Simulation summary

PtIrSi2 (Pmn21) by DFT-PBEsol (remark: without LO-TO splitting) → maximum zone-center phonon frequency (no LO-TO splitting) 448 1/cm
P4Te3 (R-3m) by DFT-r2SCAN (remark: doubtful: it relaxed to a cell whose proportions differ from the given one's by over 8%; without LO-TO splitting) → maximum zone-center phonon frequency (no LO-TO splitting) 320 1/cm
CaIn2SnO6 (R3), at 6 GPa by PET-OMat-S (machine-learned potential) (remark: without LO-TO splitting) → maximum zone-center phonon frequency (no LO-TO splitting) 607 1/cm
Na2MgSiSe4 (I-42m), lattice parameters set to MgAg2SiSe4 values by DFT-r2SCAN (remark: without LO-TO splitting) → maximum zone-center phonon frequency (no LO-TO splitting) 441 1/cm
In2PAs (C2/m) by DFT-PBEsol (remark: without LO-TO splitting) → maximum zone-center phonon frequency (no LO-TO splitting) 439 1/cm
omega-phase Nb by DFT-PBEsol (remark: without LO-TO splitting) → maximum zone-center phonon frequency (no LO-TO splitting) 198 1/cm
CrNb6 (C2/m), ε_[100] = +0.5%, uniaxial by DFT-r2SCAN (remark: without LO-TO splitting) → maximum zone-center phonon frequency (no LO-TO splitting) 230 1/cm
Ba2Ni2SnSbGe4 (Amm2) by DFT-r2SCAN (remark: without LO-TO splitting) → maximum zone-center phonon frequency (no LO-TO splitting) 193 1/cm
Sr2SeS2 (C2/m) by PET-MAD-S 1.6 (machine-learned potential) (remark: without LO-TO splitting) → maximum zone-center phonon frequency (no LO-TO splitting) 242 1/cm
AlIn3As3Sb (Pmm2), at 0.5 GPa by DFT-PBEsol (remark: without LO-TO splitting) → maximum zone-center phonon frequency (no LO-TO splitting) 334 1/cm
ZnHg2Be3Se6 (P3m1), lattice parameters set to Be3Hg2ZnS6 values by DFT-r2SCAN (remark: without LO-TO splitting) → maximum zone-center phonon frequency (no LO-TO splitting) 646 1/cm
Al2AuNb (P4/mmm) by DFT-PBEsol (remark: without LO-TO splitting) → maximum zone-center phonon frequency (no LO-TO splitting) 328 1/cm